Computed values

Crystal	Symmetry	System	Method	Remark	Result
rutile germanium dioxide	-	vacant germanium site, charge -3, spin 1/2, about C1 symmetry, nucleus: O with 2 Ge at 1.77 to 1.78 Å, 2.79 Å from the atom with the most spin	DD-PBE0 on HSE06 geometries	the sign means little, as η is near 1	¹⁷O CQ -6.96 MHz
GaP (gallium phosphide)	-	substitutional zirconium on the gallium site	r2SCAN with HSE06 band edges	such peaks were too low in GaN; this method missed its lab check on levels	free-to-bound emission peak (radiative hole capture, initial q = 0) 1.22 eV
gas-phase abstraction from SiBr4 by SiH3 to form SiBr3 and SiH3Br	-	-	r2SCAN-D4//ωB97X-D3(BJ)	the same calculation in ωB97M-V missed its lab check on activation energies	doublet TS enthalpy relative to isolated reactants (T = 298 K) 13.4 kJ mol⁻¹
Ru (ruthenium)	P63/mmc, hexagonal	B at a vacancy trap site, boron with 8 Ru in its first coordination shell	r2SCAN	not checked against measurements	ZPE-uncorrected E_bind(B_i–vacancy) with attraction taken as positive 1.77 eV; E_bind(B_i–vacancy) incl. ZPE (attraction positive) 1.85 eV
amorphous Al2O3 with 7.2×10¹⁴ OH/cm²	-	reaction Mo(CO)6 → Mo(CO)5* + CO at a full inhibitor layer of methanethiol (bound by MeSH + OH* → CH3S* + H2O; 4.5 per nm²), supercell area of 1.11 nm²	ωB97M-V//r2SCAN+rVV10	not checked against measurements; from a constrained structure, not a true saddle; one patch of a glass that a learned potential made; the slab has a lower form	ΔE‡ relative to the separated reactants 2.14 eV; ΔE‡ (from the adsorbed state) 2.90 eV
CH3CHNCH3 adsorbed on Si-terminated IrSi(011) (axes b < a < c)	-	-	RPBE//rev-vdW-DF2	the same calculation in rev-vdW-DF2 missed its lab check on binding energies	Gibbs free energy change on adsorption (harmonic) at 200 °C and 10 Pa 0.61 eV; Gibbs free energy change on adsorption (harmonic) at 300 °C and 10 Pa 0.87 eV; Gibbs free energy change on adsorption (harmonic) at 400 °C and 10 Pa 1.13 eV
gaseous VO	-	name: vanadium monoxide	PBE0-D3(BJ)//ωB97X-D3(BJ)	-	adiabatic ionisation energy 7.46 eV
amorphous ZrO2 with one added Li atom	-	charge state +1, ground-state site in each structural model, averaged over models	r2SCAN	a learned potential made the glass	Bader partial charge of lithium 0.91 e; N↑ − N↓ 0 μ_B
gaseous InHF2	-	name: difluorohydridoindium	ωB97X-D3(BJ)	-	harmonic wavenumber of normal mode 1 of 6 in order of increasing frequency 156 cm⁻¹; harmonic wavenumber of normal mode 2 of 6 in order of increasing frequency 410 cm⁻¹; harmonic wavenumber of normal mode 3 of 6 in order of increasing frequency 412 cm⁻¹; harmonic wavenumber of normal mode 4 of 6 in order of increasing frequency 614 cm⁻¹; harmonic wavenumber of normal mode 5 of 6 in order of increasing frequency 614 cm⁻¹; harmonic wavenumber of normal mode 6 of 6 in order of increasing frequency 1981 cm⁻¹
GaAuLi2	F-43m, cubic	-	r2SCAN	not checked against measurements	ρλ at constant λ 8.97 ×10⁻¹⁶ Ω m²
AlAs (aluminum arsenide)	-	substitutional gallium on the aluminum site, neutral defects at 1e20 cm⁻³	r2SCAN + T-matrix and Boltzmann transport	this method missed its lab check	lattice thermal conductivity at 300 K with a boundary scattering length of 20 nm 8.42 W/m·K; lattice thermal conductivity at 300 K with a boundary scattering length of 100 nm 20.4 W/m·K; lattice thermal conductivity at 300 K with a boundary scattering length of 1000 nm 40.6 W/m·K
Si-CH3-terminated amorphous SiO2 (4.1 groups per nm²)	-	reaction Hf(MeCp)2Me(OMe) → Hf(MeCp)2(OMe)* + Me* (opening one of the surface's Si-O bonds; Hf(MeCp)2Me(OMe) = methoxo(methyl)bis(methylcyclopentadienyl)hafnium), supercell area of 1.45 nm²	ωB97M-V//r2SCAN+rVV10	r2SCAN+rVV10 missed its lab check on barriers; a lower path may exist; may include the release of crowding strain; one patch of a glass that a learned potential made; the slab may have a lower form	ΔE‡ (from the adsorbed state) 1.97 eV; ΔE‡ relative to the separated reactants 1.14 eV
gas-phase reaction InMe2(OH) → InMe(OH) + Me	-	-	a collision-limit estimate on r2SCAN-D4//PBE0-D3(BJ)	not checked against measurements	maximum possible log10 k∞ at 200 °C, k∞ in s⁻¹ -7.4; maximum possible log10 k∞ at 300 °C, k∞ in s⁻¹ -2.9; maximum possible log10 k∞ at 400 °C, k∞ in s⁻¹ 0.2
SiI2(a) → SiI(a) + I(a) on the Cu(111) facet	-	-	RPBE//rev-vdW-DF2	not checked against measurements	energy of reaction with all species adsorbed separately -0.46 eV
Rh(111) slab with a N(CH3)3 adsorbate layer	-	A = 1.01 nm²	rev-vdW-DF2	-	surface work function at 1.0 adsorbates/nm² 4.21 eV; adsorbate Bader charge, averaged over the adlayer, at 1.0 adsorbates/nm² 0.16 e; surface work function at 2.0 adsorbates/nm² 3.48 eV; adsorbate Bader charge, averaged over the adlayer, at 2.0 adsorbates/nm² 0.09 e; surface work function at 3.0 adsorbates/nm² 3.03 eV; adsorbate Bader charge, averaged over the adlayer, at 3.0 adsorbates/nm² 0.06 e
a-In–Ga–Zn–O with cation ratio In:Ga:Zn = 2:1:1	-	O atom (bonded to 3 In and 1 Ga at 2.00 to 2.29 Å), pristine structure from quench run 6	r2SCAN	such values missed their lab check; a learned potential made the glass	¹⁷O quadrupolar coupling constant C_Q 1.34 MHz; EFG tensor asymmetry 0.73
a free-standing (001) film of 8 cation layers cut from polar orthorhombic (Pca21) Hf0.5Zr0.5O2	-	polar axis c, Hf and Zr in alternate planes, with 1 × (OH⁻ added on the positive face and H⁺ added on the negative face) per 26 Å² cell	one-shot HSE06 on r2SCAN+rVV10 orbitals and geometries	not checked against measurements	specific surface energy (mean of both faces, relative to the crystal and free H2O at 0 K) 1.22 J m-2; ΔE vs. bulk m-phase (P21/c) and free H2O at 0 K 318.2 meV per cation; energy of the parent bulk crystal relative to the bulk monoclinic (P21/c) phase 66.7 meV per cation
transition state of the gas-phase reaction Ru(cyclo[CHCHCHCHN])(EtCp) + Si(NH2)4 → Ru(NHSi(NH2)3)(EtCp) + cyclo[CHCHCHCHNH]	-	singlet path; second reactant: a molecular model of an amino group; surface modeled: silicon nitride	ωB97X-D3(BJ)	another of the model's groups binds in the highest saddle, which may lie too low	imaginary frequency magnitude 994 cm⁻¹; length of the additional Ru-N bond between the two reactants 2.19 Å; bond order (Mayer) of the additional Ru···N bonding interaction between the reactants 0.41; Hirshfeld group charge Q of the atoms originating from the first reactant -0.03 e
Si0.5Ge0.5(100)-(2×1) with the dangling bond of every dimer atom saturated by one H	-	F atom (bonded to Si of the surface; one of 2 alike) of reacted SF6 (split into F4S (with no bond to the surface) and 2 × F (on Si)), adsorbed at a surface density of 0.82 × 10¹⁴ per cm²	HSE06 ΔSCF on r2SCAN+rVV10 geometries	not checked against measurements; one random arrangement of the alloy; other products may be lower	ΔEB(F 1s) relative to S-bonded F in SF6 gas -4.40 eV
Σ3 (111)[1-10] symmetric tilt grain boundary in CsCl-type NiAl	-	tension ⊥ GB, T = 0 K, fixed lateral cell, 32-site bicrystal, min. width 4.0 Å, GB–GB distance 14 Å, E_cut 450 eV, ε vs. clean bicrystal length, tension > 0	PBEsol	-	normal traction at 0% strain 0.0 GPa; normal traction at 3% strain 8.1 GPa; normal traction at 6% strain 14.1 GPa; normal traction at 9% strain 18.3 GPa; normal traction at 12% strain 21.2 GPa; normal traction at 15% strain 23.3 GPa
gaseous RuS⁺	-	sextet, cation of: ruthenium monosulfide	PBE0-D3(BJ)//ωB97X-D3(BJ)	a ground state's spin is unsure	Eel(quartet) − Eel(sextet) 0.24 eV
low-density amorphous structure of InGaZnO4 at 4.75 grams per cubic centimetre	-	In atom (with a share of the trapped electrons; neighbours O at 2.17, 2.30 and 2.51 Å; nearest metal Zn at 3.14 Å; 3.22 Å from the defect) at an O vacancy holding one H (charge -1; as H on metal; the missing O was bonded to 2 In, 1 Ga and 1 Zn; nearest metals Zn at 2.1 Å, Ga at 2.2 Å, In at 2.6 Å, Ga at 3.2 Å and In at 3.2 Å)	r2SCAN	such values missed their lab check, which had only other elements; a learned potential made the glass; it may ionize in a larger cell; metals trap two of the electrons, and in HSE06 such forms are almost never as stable as charge +1; includes a lasting rearrangement of the glass	C_Q(¹¹⁵In) -265 MHz; EFG tensor asymmetry 0.64
thorium at the coincidence-lattice interface between Ir(111) and the N-terminated (000-1) face of wurtzite-structure AlN	-	A = 0.77 nm² per solute, coincidence lattice of 4:3 surface meshes, azimuthal rotation 30°, AlN strained by 1% and 1%	r2SCAN	this method missed its lab check; an idealized interface, with no sites tried inside the AlN	Rice-Wang ΔW_sep per solute, solute retained on the cleaved Ir surface (< 0 embrittling) -2.37 eV; Δ(2γ_int), solute on the Ir fracture surface -0.49 J m-2
a-In–Ga–Zn–O with cation ratio In:Ga:Zn = 3:1:1	-	O atom (bonded to 1 In, 1 Ga and 1 Zn; 2.21 Å from the defect) at interstitial H (charge +1; as a hydroxyl; nearest metals Ga at 2.4 Å, Zn at 2.7 Å, Zn at 2.8 Å, Zn at 2.9 Å and Ga at 3.0 Å)	r2SCAN	such values missed their lab check; a learned potential made the glass	¹⁷O quadrupolar coupling constant C_Q 4.23 MHz; EFG tensor asymmetry 0.63
cubic diamond (carbon)	-	fluorine at an interstitial site, electrically neutral, paramagnetic with 1 unpaired e⁻	r2SCAN	rough, as an atom is too loosely held to be harmonic	spring constant for stretching between fluorine and the closest carbon atom 35.7 eV/Å²; radial F–C force constant kr (2nd closest neighbouring C atom) 9.3 eV/Å²; F–C stretching force constant for the 3rd nearest C atom 13.1 eV/Å²; F–C stretching force constant for the 4th to 5th nearest C atoms 13.6 eV/Å²
single O atom inserted into amorphous W4N	-	before zero-point correction, for one supercell, atom in its lowest-energy position 2.01 Å, 2.02 Å, 2.07 Å and 2.10 Å from four nearby W atoms	PBEsol on rescaled r2SCAN geometries	not checked against measurements; a learned potential made the glass	solution energy per atom at the most stable site relative to triplet O2 gas -2.49 eV
H/Si(001)-(2×1) with one subsurface P atom under the active site	-	reaction H* + H* → H2(g) (recombinative desorption) at neighbouring atoms of two dimers in one row (Si-H and Si-H), surface supercell of 2.36 nm²	transition-state theory on HSE06-D3(BJ)//r2SCAN+rVV10	r2SCAN+rVV10 missed its lab check on barriers; its electronic state is in doubt	log10(k/s⁻¹) at 400 °C 0.9; log10(k/s⁻¹) at 600 °C 3.8; log10(k/s⁻¹) at 800 °C 5.6; log10(k/s⁻¹) at 1000 °C 6.9
reaction SiH3Cl* → SiH3* + Cl* on Si-terminated C54-TiSi2(111) precovered with 10.3 Cl per nm²	-	A = 1.36 nm²	RPBE//rev-vdW-DF2	not checked against measurements; the surface itself rearranges; the layer rearranges into a lower form than its reference; the layer has a lower arrangement that the search missed; may include a further rebuilding of the surface	energy of reaction with all species adsorbed separately 1.63 eV
sinoite (disilicon dinitride oxide)	-	substitutional arsenic on the nitrogen site, best-case growth conditions for incorporation, μ_As = -0.09 eV and μ_N = -2.18 eV with the elemental standard states as zero	r2SCAN with HSE06 band edges	not converged with the cell's size; the defect may not keep this charge in a larger cell; an unsure finite-size correction; not checked against measurements	defect formation energy at the valence band maximum (q = +4) 2.36 eV; defect formation energy at the valence band maximum (q = +3) 1.85 eV
beta1-trinickel silicide	-	single-crystalline, (001) top surface, I ∥ [100], specularity parameter p = 0 at all surfaces	r2SCAN + a Boltzmann size-effect model	not checked against measurements; its bulk resistivity comes from a calculation that missed its lab check	resistivity of a 5 nm wide square wire at 295 K 72.0 μΩ·cm; resistivity of a 10 nm wide square wire at 295 K 54.3 μΩ·cm; resistivity of a 20 nm wide square wire at 295 K 44.9 μΩ·cm
gaseous MoCl2(NMe2)	-	name: dichloro(dimethylamido)molybdenum	CCSD(T)//ωB97X-D3(BJ)	not checked against measurements; spin-contaminated	vertical detachment energy of the anion 2.16 eV
gaseous CoBr(CO)2⁻	-	anion of: bromodicarbonylcobalt	ωB97M-V//ωB97X-D3(BJ)	spin-contaminated	spin multiplicity of the ground state 2